- orthorhombic Ca$_{3}$Pd$_{4}$Si$_{4}$(001) slab (#71): the study of adsorption in the RPA (on RPBE's orbitals and structures) RPA energy of atop CO relative to its most stable non-atop site 0.63 eV
- orthorhombic ordered Hg$_{0.75}$Cd$_{0.25}$Se(110) slab (#31): r2SCAN+rVV10 ionisation energy 5.7 eV